a-(Ta2O5)0.407(Bi2O3)0.22(TiO2)0.374 by r2SCAN with HSE06's shift (remark: a learned potential made the glass) -> calculated optical gap E_opt from Tauc extrapolation 4.14 eV, refractive index at a wavelength of 633 nm 2.236
a-Si0.87Al0.13O0.683N0.835 by r2SCAN with HSE06's shift (remark: a learned potential made the glass) -> calculated optical gap E_opt from Tauc extrapolation 5.00 eV, refractive index at a wavelength of 633 nm 1.826
a-C95Si5 (3.218 g/cm3) by r2SCAN+rVV10 (remark: a learned potential made the glass) -> modulus of elasticity 702 GPa, average coordination number 3.86, average bond length 1.583 Å, ΔE_form 0.612 eV per atom, calculated pressure 6.7 GPa
a-(Al2O3)0.37(MgO)0.493(SiO2)0.137 by r2SCAN (remark: a learned potential made the glass) -> energy of formation per atom -3.013 eV per atom
a-(HfO2)0.552(TiO2)0.343(Ta2O5)0.105 by r2SCAN+rVV10 (remark: a learned potential made the glass) -> density (d) 7.633 g/cm³, modulus of elasticity 122 GPa, average cation coordination 6.05, average bond length 2.033 Å, ΔE_form -3.45 eV per atom
Zr-Si-Hf-O glass (cation ratio Zr:Si:Hf = 51:32:17) by r2SCAN (remark: a learned potential made the glass) -> DC dielectric constant 14.7
amorphous Si69N31 at 2.252 g/cm³ by r2SCAN+rVV10 (remark: a learned potential made the glass) -> modulus of elasticity 126 GPa, average coordination number 3.59, average bond length 2.075 Å, ΔE_form -0.354 eV per atom, calculated pressure -5.2 GPa
a-ZnO–In2O3–SnO2 (71.8 mol% ZnO, 17.6 mol% In2O3, 10.6 mol% SnO2) by r2SCAN+rVV10 (remark: a learned potential made the glass) -> density (d) 6.244 g/cm³, modulus of elasticity 100 GPa, average cation coordination 4.83, average bond length 2.062 Å, ΔE_form -1.64 eV per atom
a-(SiO2)0.821(SrO)0.126(Al2O3)0.053 by r2SCAN (remark: a learned potential made the glass) -> DC dielectric constant 5.39
a-Si0.7Mg0.3O0.696N0.669 by r2SCAN+rVV10 (remark: a learned potential made the glass) -> density (d) 2.876 g/cm³, modulus of elasticity 158 GPa, average cation coordination 4.23, average bond length 1.829 Å, ΔE_form -2.01 eV per atom
amorphous Si83Na17 oxide by r2SCAN (remark: a learned potential made the glass) -> DC dielectric constant 4.68
a-Si0.7Mg0.3O1.035N0.443 by r2SCAN (remark: a learned potential made the glass) -> DC dielectric constant 7.42
a-(Al2O3)0.54(B2O3)0.46 by r2SCAN with HSE06's shift (remark: a learned potential made the glass) -> calculated optical gap E_opt from Tauc extrapolation 6.49 eV, refractive index at a wavelength of 633 nm 1.570
a-Ge47Sb23S30 (at.%) by r2SCAN+rVV10 (remark: a learned potential made the glass) -> density (d) 4.691 g/cm³, modulus of elasticity 43.5 GPa, average coordination number 3.22, average bond length 2.514 Å, ΔE_form -0.0236 eV per atom
a-Ge11.5As24Sb24.5Se40 (at.%) by HSE06 (remark: a learned potential made the glass) -> calculated Eg excluding tail states 1.63 eV
a-(TiO2)0.953(Nb2O5)0.047 by r2SCAN (remark: a learned potential made the glass) -> DC dielectric constant 30.6
amorphous Si89P11 oxide by r2SCAN (remark: a learned potential made the glass) -> DC dielectric constant 4.09
a-Ge11.5Sb24Se38.1S26.4 (at.%) by HSE06 (remark: a learned potential made the glass) -> calculated Eg excluding tail states 2.34 eV
a-Ge29As22Sb19Te30 (at.%) by r2SCAN with HSE06's shift (remark: a learned potential made the glass; this method failed a lab check: Tauc gap, between like materials) -> calculated optical gap E_opt from Tauc extrapolation 0.325 eV
a-(HfO2)0.52(TiO2)0.48 by r2SCAN with HSE06's shift (remark: a learned potential made the glass) -> calculated optical gap E_opt from Tauc extrapolation 4.16 eV, refractive index at a wavelength of 633 nm 2.271
a-(SiO2)0.53(GeO2)0.47 by r2SCAN with HSE06's shift (remark: a learned potential made the glass) -> calculated optical gap E_opt from Tauc extrapolation 5.74 eV, refractive index at a wavelength of 633 nm 1.522
amorphous Ge50Sb20Se30 by r2SCAN with HSE06's shift (remark: a learned potential made the glass; this method failed a lab check: Tauc gap, between like materials) -> calculated optical gap E_opt from Tauc extrapolation 0.413 eV
a-Si7Sb52Te25S16 (at.%) by r2SCAN+rVV10 (remark: a learned potential made the glass) -> density (d) 5.255 g/cm³, modulus of elasticity 23.1 GPa, average coordination number 2.80, average bond length 2.734 Å, ΔE_form -0.0647 eV per atom
a-B48H46N6 (1.757 g/cm3) by r2SCAN (remark: a learned potential made the glass) -> DC dielectric constant 6.32
a-Si0.94Ca0.06O0.776N0.776 by r2SCAN (remark: a learned potential made the glass) -> DC dielectric constant 6.48
bismuth zirconium tantalum oxide glass (Bi0.5Zr0.4Ta0.1O1.8) by r2SCAN with HSE06's shift (remark: a learned potential made the glass) -> calculated optical gap E_opt from Tauc extrapolation 3.66 eV, refractive index at a wavelength of 633 nm 2.268
amorphous Si57B43 oxide by r2SCAN (remark: a learned potential made the glass) -> DC dielectric constant 3.62
a-Si24Te76 (at.%) by r2SCAN with HSE06's shift (remark: a learned potential made the glass) -> refractive index at a wavelength of 1550 nm 3.350
a-Ge15As35Sb20Te30 (at.%) by r2SCAN with HSE06's shift (remark: a learned potential made the glass) -> refractive index at a wavelength of 1550 nm 4.685
a-(HfO2)0.947(La2O3)0.026(Ta2O5)0.026 by r2SCAN (remark: a learned potential made the glass) -> DC dielectric constant 18.1
a-Ge26Sb29Te45 (at.%) by r2SCAN with HSE06's shift (remark: a learned potential made the glass; this method failed a lab check: Tauc gap, between like materials) -> calculated optical gap E_opt from Tauc extrapolation 0.371 eV
a-Sn5Ge50Sb15Te30 (at.%) by r2SCAN with HSE06's shift (remark: a learned potential made the glass) -> refractive index at a wavelength of 1550 nm 5.081